{"compound": "thermal ALD of Mo on Mo(321) from MoO2Br2, then H2O", "system": "doses: 10 Pa for 2 s then 100 Pa for 10 s, with 5 s purges", "method": "a mean-field microkinetic model on optB88-vdW//rev-vdW-DF2 (worse than guessing on published processes)", "remark": "this model missed its lab check; every site acts as a step edge in the model; saturation is unsure, as dense layers rebuild the surface; no growth of Mo, with solid MoO2 favoured; that may be false, as this functional puts deposition too far uphill", "net growth per cycle (GPC) of Mo at 100 °C [atoms/nm²]": 0.00, "net growth per cycle (GPC) of Mo at 200 °C [atoms/nm²]": 0.00, "net growth per cycle (GPC) of Mo at 300 °C [atoms/nm²]": 0.00, "net growth per cycle (GPC) of Mo at 400 °C [atoms/nm²]": 0.00}